a polar Pca2_1 Hf0.5Zr0.5O2(111) slab between the (0001) faces of two ruthenium electrodes shorted together (6 cation planes thick, ordered alloy, hcp Ru strained to fit the film, abrupt single-domain model, polarization counted from cubic fluorite, with 1/2 O added and 1/2 H added for each outermost cation at its top interface, at the top electrode) was studied in RPBE on r2SCAN+rVV10 geometries (remark: the same calculation in r2SCAN+rVV10 missed its lab check; includes any change in the interface's bonding), where its change in electron Schottky barrier height on polarization reversal (P away from minus toward the electrode) equals -0.28 eV. a shorted capacitor of polar (Pca21) Hf0.5Zr0.5O2 (001) between W(110) electrodes (8 cation planes thick, ordered alloy, bcc W strained to fit the film, abrupt single-domain model, polarization counted from cubic fluorite, with 1/2 N added for each outermost cation at its top interface, at the bottom electrode) was studied in PBEsol on r2SCAN+rVV10 geometries (remark: the same calculation in r2SCAN+rVV10 missed its lab check; includes any change in the interface's bonding), where its change in electron Schottky barrier height on polarization reversal (P away from minus toward the electrode) equals -0.27 eV.